Calculations on cubic Ru-Ga compound Ru3Ga (No. 221) with RPA@PBEsol (remark: doubtful: it includes the strain energy of another functional's geometry) yield a formation energy of 0.13 eV atom⁻¹.

With HSE06, we obtain for tetragonal yttrium cobalt ruthenium germanide YCoRuGe2 (No. 119) (remark: doubtful: it includes the strain energy of another functional's geometry) a formation energy of -0.64 eV atom⁻¹.

Calculations on PNbO4 (C2/c) with LDA (remark: doubtful: it includes the strain energy of another functional's geometry) yield a formation energy of -2.36 eV atom⁻¹.

Experiment gives Na3PO4 (P-421c) a formation enthalpy of -1925 kJ/mol, or -2.494 eV/atom (298 K). With LDA, we obtain for Na3PO4 (Pnma) (remark: doubtful: it includes the strain energy of another functional's geometry) a formation energy of -2.45 eV atom⁻¹.

Calculations on monoclinic W-Ta-Nb-Al compound W3Ta2NbAl2 (No. 6) with PET-OMat-S (machine-learned potential) yield a formation energy of -0.11 eV atom⁻¹.

Calculations on trigonal gallium tin oxide GaSnO3 (No. 162) with r²SCAN yield a formation energy of -1.76 eV atom⁻¹.

Calculations on hexagonal tin zinc fluoride SnZn2F6 (No. 189) with PBEsol yield a formation energy of -2.19 eV atom⁻¹.

Calculations on rhombohedral Au3TeO3F3 (No. 146) with r²SCAN+rVV10 yield a formation energy of -0.65 eV atom⁻¹.

Calculations on tetragonal ordered Cs0.5Rb0.5CuF3 (No. 97) with PET-MAD-S 1.6 (machine-learned potential) yield a formation energy of -2.32 eV atom⁻¹.

With OFR2, we obtain for LaPtAl (C2/m) (remark: doubtful: it includes the strain energy of another functional's geometry) a formation energy of -1.00 eV atom⁻¹.

With vdW-DF3-opt2, we obtain for orthorhombic Zr2I5F (No. 38) a formation energy of -1.62 eV atom⁻¹.

Calculations on Ru2NiSnSi2 (P4/mmm) with SevenNet-l3i5 (machine-learned potential) (remark: doubtful: it relaxed to a cell whose proportions differ from the given one's by over 8%) yield a formation energy of -0.41 eV atom⁻¹.

Calculations on tetragonal Ca2SnS2Se2 (No. 139) with r²SCAN yield a formation energy of -1.22 eV atom⁻¹.

With rev-vdW-DF2, we obtain for tetragonal Ru-Fe-Al compound Ru4FeAl3 (No. 123) (remark: doubtful: it includes the strain energy of another functional's geometry) a formation energy of -0.47 eV atom⁻¹.

Calculations on tetragonal Mn-Co-Ir compound Mn4CoIr3 (No. 139) with MACE-MPA-0 (machine-learned potential) yield a formation energy of -0.17 eV atom⁻¹.

Calculations on monoclinic Y2CoFeCSi2 (No. 8) with PET-OMat-S (machine-learned potential) yield a formation energy of -0.73 eV atom⁻¹.